We ran the learned potential PET-MAD (on structures that it relaxed and DFT didn't) on monoclinic Na3YCl6 (P21/c) (ion: Na, by: vacancy) and found that its activation energy for Na vacancy hopping (machine-learned force field) is 0.34 eV and its ML-potential V_Na diffusion barrier E_mig for transport in all three directions is 0.37 eV.
When Na3POS3 (R3m, no. 160) (ion: Na, by: vacancy) is calculated with the learned potential PET-MAD (on structures that it relaxed and DFT didn't), the activation energy for Na vacancy hopping (machine-learned force field) is 0.13 eV and the ML-potential V_Na diffusion barrier E_mig for transport in all three directions is 0.13 eV.